{"formula": "MoCuNi₂", "sg": "I4/mmm", "xc": "LAK", "average volume per atom [A^3/atom]": 12.5}